Formula, Symmetry, Method, ΔHf [eV per atom], observed
NaGe₃P₃, "Pmc2₁, no. 26", GGA-PBEsol, -0.17, -
Hg3AsS4Br, P63mc, optB86b-vdW, -0.22, -
LiSn₂As₂, "R3̄m, no. 166", r²SCAN, -0.29, -
beta-GaS, P63/mmc, r2SCAN+D4, -0.78, "formation enthalpy -209.3 kJ/mol, or -1.085 eV/atom (298 K)"